Calculated properties

Si(100)-(2×1), with one OH and one H on each dimer, and every OH on the same side of the row, recoil ejection of Si(OH) from the surface, recoil group: whole Si(OH), direction: outward normal, Si-Si bonds to surface: 3, depth of group's Si below highest atom: 2.04 Å, cell: 1.18 nm², temperature: 0 K; DFT (r2SCAN) (remark: Bader's method divides the host's own bonds unreliably); Bader charge on the kicked Si atom before the kick: 0.89 e; pre-recoil average Bader net charge of the silicon atoms bonded to it: 0.19 e